When Mg$_3$AuAg$_2$ in P4/mmm is calculated with HSE06 (remark: doubtful: it includes the strain energy of another functional's geometry), the formation energy is -0.36 eV/atom.
When VMo3SSe7 in Pm is calculated with r2SCAN+rVV10 (remark: doubtful: it includes the strain energy of another functional's geometry), the formation energy is -0.79 eV/atom.
We ran PBEsol on Sr$_3$Cd$_2$P$_4$ in C2/m and found that its formation energy is -0.81 eV/atom.
We ran PET-OMAD-S+D3(BJ) (machine-learned potential) on W$_2$S$_3$Se in R3m (R3m order with 20% unlike pairs) and found that its formation energy is -0.91 eV/atom.
When CrTi$_2$ZrN$_4$ in R3m is calculated with r²SCAN (remark: doubtful: it includes the strain energy of another functional's geometry), the formation energy is -1.63 eV/atom.
We ran r²SCAN on LuSiO in R-3m and found that its formation energy is -2.34 eV/atom.
We ran MACE-MPA-0 (machine-learned potential) on MgCdY$_6$Zn$_4$ in P4/mmm and found that its formation energy is -0.32 eV/atom.
When ZrPdNiAl in P$\bar{6}$m2 is calculated with optB88-vdW (remark: doubtful: it includes the strain energy of another functional's geometry), the formation energy is -0.72 eV/atom.
When LaCoIrAsP in C222 is calculated with r²SCAN, the formation energy is -0.88 eV/atom.
When Y$_3$Ni$_3$Cd$_2$N$_2$ in R$\bar{3}$m is calculated with PET-OMat-S (machine-learned potential), the formation energy is -0.39 eV/atom.
We ran TPSS on Sr$_2$LaInTe$_4$ in P2/m (remark: doubtful: it includes the strain energy of another functional's geometry) and found that its formation energy is -1.42 eV/atom.
When C20H13Br2As in P-1 is calculated with r2SCAN+D3(BJ), the formation energy is 0.01 eV/atom.
We ran SG4 on Ag2Cu2Al in Imm2 (remark: doubtful: it includes the strain energy of another functional's geometry) and found that its formation energy is -0.03 eV/atom.
We ran BEEF-vdW on In$_5$Ga$_3$P$_8$ in C2/m (remark: doubtful: it includes the strain energy of another functional's geometry) and found that its formation energy is 0.06 eV/atom.
When WCo$_2$Ni in P4/mmm is calculated with RPA@PBEsol (remark: doubtful: it includes the strain energy of another functional's geometry), the formation energy is 0.07 eV/atom.
We ran r²SCAN on Nb$_3$Ni$_2$Si$_3$Ge in Cm and found that its formation energy is -0.50 eV/atom.